Computed values

## amorphous In-Zn oxide (In:Zn = 2:1), In atom (bonded to 6 O at 2.08 to 2.41 Å), defect-free, quenched sample 4
LAK on r2SCAN geometries results
remark: such values missed their lab check, which had only other elements; a learned potential made the glass
¹¹⁵In NMR quadrupolar coupling parameter C_Q: 232 MHz